K₃TiBr₆ (P2₁/c) by r²SCAN+U+rVV10 shifted to the HSE06 gap => nb(589 nm) 1.81, refractive index at 589 nm in a direction 4° from the a axis 1.81, RI at 589 nm (close to the ab-plane normal) 1.83
V₁₂MnSi₃ (Pmmm) by r2SCAN => mean atomic volume 12.8 A^3/atom
Sr₂Ca₄As₃F₂ (I4/mmm) by r2SCAN => lightness (L*) 53, a* (CIELAB colour) -1, CIELAB b* -13, colour coordinate C* (CIELAB) 13
C₁₀H₁₁ClCuN₄O (P1̄) by r²SCAN+rVV10 => electron density-of-states effective mass 17 m_e, effective DOS Nc (T = 300 K) 1.7e+21 cm⁻³, energy of the next same-spin conduction band above the lowest conduction band 1.59 eV, effective hole mass for density of states calculations 17 m_e, effective density of states in the valence band at 300 K 1.8e+21 cm⁻³, valence-band separation Ev1 − Ev2 within the VBM spin channel 0.14 eV
CaAgBi (P6₃/mmc) by r²SCAN+rVV10 => shear modulus 22.1 GPa, tensile modulus 57.2 GPa, Poisson's ratio 0.29, crystal density 7.40 g/cc, K 41.0 GPa, universal anisotropic index 0.56
TlPdInF6 (C2) by r2SCAN => formation enthalpy -2.08 eV/atom
lutetium carbodiimide (R3̄c) by r2SCAN => band gap pressure coefficient -5.9 meV/GPa, computed volumetric deformation potential of the energy gap 0.41 eV, computed hydrostatic deformation potential of the lowest direct gap (dE/d ln V) 0.76 eV, K 69.7 GPa
Cr₂NiRh₉ (P4/mmm) by r2SCAN => 3d-projected electron count per Cr site in the occupied bands 4.9, mean energy of the filled chromium 3d states measured from the Fermi level -2.37 eV, 3d-projected electron count per Ni site in the occupied bands 8.7, mean energy of the filled nickel 3d states measured from the Fermi level -2.14 eV, 4d-projected electron count per Rh site in the occupied bands 8.2, mean energy of the filled rhodium 4d states measured from the Fermi level -3.10 eV
Am₆ZrO₁₂ (R3̄) by r2SCAN => absolute local spin moment on Am including SOC 4.93 Bohr magnetons, net spin moment with SOC 33.02 μB per formula unit
La₂Co₂Ni (C2/m) by r2SCAN => mean Bader atomic volume of lanthanum 22.5 Å3, mean Bader atomic volume of cobalt 17.4 Å3, mean Bader atomic volume of nickel 18.1 Å3
Pd₂PtAl₃ (P4/mmm) by r2SCAN => mean Bader atomic volume of palladium 21.6 Å3, mean Bader atomic volume of platinum 24.3 Å3, mean Bader atomic volume of aluminum 6.1 Å3
Mg₂Pt₃Al (Cmmm) by r2SCAN => computed fundamental gap including spin–orbit effects 0.00 eV
CsMnPO₃F₃ (P2₁) by r²SCAN+U => C11 47.3 GPa, C12 15.9 GPa, C13 24.0 GPa, C22 74.3 GPa, C23 23.6 GPa, C33 69.4 GPa
Mo₂P₄O₁₅ (P2₁) by r²SCAN+U => effective mass of electrons along the crystallographic b axis 26 m_e
Ca4Pd3Ag (P4/mmm) by r2SCAN => reflectivity at 450 nm 50 %, reflectivity at 550 nm 70 %, reflectivity at 633 nm 78 %, reflectivity at 650 nm 78 %
triplite-type Co₂(PO₄)F by HSE06 => computed minimum direct band gap 4.89 eV
Rb4CdSb2 (R-3m) by HSE06 => computed minimum direct band gap 1.40 eV, computed fundamental gap including spin–orbit effects 1.22 eV, computed smallest direct gap including spin–orbit coupling (SOC) 1.22 eV
α-pentalithium gallate by r2SCAN => average partial charge on lithium by Bader partitioning 0.88 e, average partial charge on gallium by Bader partitioning 1.80 e, average partial charge on oxygen by Bader partitioning -1.56 e
Ba₃LaAu₂Ga₆ (P6/mmm) by r2SCAN => volume-specific absorption cross-section σ_abs/V of a small sphere in H₂O (400–700 nm) 24 μm²/μm³, volume-specific absorption cross-section σ_abs/V of a small sphere in H₂O (700–1350 nm) 6.7 μm²/μm³
Pt₁₅ZnSn₄ (P4/mmm) by r2SCAN => resistivity × MFP, worst axis 68.5 ×10⁻¹⁶ Ω m²
Rb₂HgZrCl₆ (R3̄) by r²SCAN+rVV10 => formation enthalpy -2.01 eV/atom
NiRh₆Pt (P4/mmm) by r2SCAN => DOS(EF) (with SOC) 1.13 per eV per atom, cohesion energy calculated with SO coupling 5.15 eV/atom
Rb₂NaScBr₆ (Fm3̄m) by r²SCAN+rVV10 => electron density-of-states effective mass 12 m_e, effective DOS Nc (T = 300 K) 1e+21 cm⁻³, energy separation to the next conduction band 0.00 eV, hole mass 1.7 m_e, effective hole mass for density of states calculations 6.5 m_e, effective density of states in the valence band at 300 K 4.2e+20 cm⁻³
MgZrCu₂ (Fm3̄m) by r2SCAN => interband imaginary permittivity ε″ at 3 eV 8.9, interband imaginary permittivity ε″ at 5 eV 12